First-principles data

Crystal, Symmetry, System, Theory, Remark, WF [eV]
GaPdMg(100) slab, I4mm, 8.1 Å film, rev-vdW-DF2, -, 4.02
Co3Fe2(10-11) slab, R-3m, 8.5 Å film, BEEF-vdW, not the ground state, 4.68
Ga2Os(001) slab, Fddd, 6.5 Å film, LAK, -, 4.45
Mo5W6Nb(001) slab, Immm, 13.4 Å film, HSE06 hybrid DFT, -, 4.71
ScLaSe2, -, "thin (11-20)-oriented layer, about 12 Å thick (on the ordered crystal's own axes), with Lu for the outermost La", MGGAC, -, 2.96
Zn2Rh3Zr(10-10) slab, P-3m1, 11.3 Å film, r²SCAN+SOC, -, 3.95
IrRu2Si3(110) slab, P4/mmm, 10.4 Å film, HSE06 hybrid DFT, -, 4.85
Y2NiGe, -, "(010) film, about 8 Å thick (on the ordered crystal's own axes), with Fe for the outermost Ni", DFT (PBEsol), -, 3.48
SnAuNiSb(11-20) slab, P3m1, 4.1 Å film, HISS+SOC, doubtful, 4.55
Zn2Pt3(110) slab, P4/mmm, 6.0 Å film, BEEF-vdW, -, 5.21
Co2RhHf3(100) slab, Cmmm, 9.0 Å film, r2SCAN meta-GGA, -, 3.97
PdPt2Te6(10-10) slab, P-31m, 12.1 Å film, TM, -, 4.79
Ti3ZrN4(100) slab, I4/mmm, 6.5 Å film, DFT-LDA, -, 3.13
CeCoGe3, I4mm, "(100) surface, 4.3 Å film", optPBE-vdW, -, 4.50
GeSiC(010) slab, Cm, 6.6 Å film, DFT (PBEsol), -, 4.52
Ga2Pd2PtRh, -, "thin (110)-oriented layer, about 7 Å thick (on the ordered crystal's own axes), with Al for the outermost Ga", SG4, -, 4.58